DFT results

Task: estimate the r2SCAN+rVV10 result for the coherent interface of Cu(111) with two sheets of h-BN (1:1 coincidence cell, rotation angle 0°, BN strained by 0.7% and 0.7%) (remark: not checked against measurements; an idealized interface).
Answer: work of cleaving inside the Cu, leaving its interfacial layer attached 3.28 J/m²